DFT results

formula; system; method; remark; result
Al2O3 on GaN(0001); "N atom (bonded to 3 Ga at 1.87 to 1.90 Å; 2.0 Å from the defect's centre; 4.1 Å into the GaN from the interface at the Ga face (0001) of GaN) at a Ga vacancy (charge +3; 3.4 Å into the GaN from the interface at the Ga face (0001) of GaN) in a stack"; HSE06 ΔSCF; "atoms' shifts narrowly missed their lab check; one small model of the interface; the glass has partly ordered; includes a wider rearrangement of the stack; atoms move off their sites"; core-level N 1s binding-energy shift (relative to the same atom without the defect) -0.77 eV
single Sc atom on free-standing ML 1T-HfSe2 with a top-bottom Se vacancy pair at the shortest possible separation; -; r²SCAN+rVV10; "this method missed its lab check; the empty opening is metastable"; "binding energy (at its deepest site, against the free atom, positive if bound) 4.18 eV; energy relative to bulk Sc (at its deepest site) 0.02 eV; energy relative to an adatom on the pristine sheet (at its deepest site) -0.23 eV"
fluorinated α-Al2O3(0001), with 10.2 F per nm²; ligand transfer F* + HI → I* + HF, which hands I to a top Al atom (originally bonded to 2 O and 2 F), 1.37 nm² cell; rev-vdW-DF2//r²SCAN+rVV10; "r2SCAN+rVV10 missed its lab check on barriers; a lower path may exist; the starting site has a lower form"; "activation barrier (from the adsorbed state) 0.43 eV; transition-state energy (relative to the separated reactants) 0.20 eV; reverse barrier (from the adsorbed products) 0.05 eV"
amorphous-phase ZrSiO4; -; r²SCAN+rVV10; a learned potential made the glass; density 3.84 g/cm³